near-interface Ga dangling bond (3 × N back bonds) with NH$_{2}$ added, Si$_{3}$N$_{4}$ on polar GaN faces, 0.6 Å into the GaN from interface 1, the Ga face, (0001), of GaN against Si3N4; r²SCAN (remark: one site in one model; the passivant also bonds to other atoms; its depth differs with its charge; this method missed its lab check); N-H bond length, charge state 0 1.020 Å; N-H stretch harmonic vibrational frequency in the 0 charge state 3408 cm-1; N-H stretching-mode wavenumber including anharmonicity, charge state 0 3236 cm-1; harmonic vibrational frequency of the N-D stretch, charge 0 2490 cm-1; anharmonic fundamental N–²H stretch wavenumber, charge state 0 2398 cm-1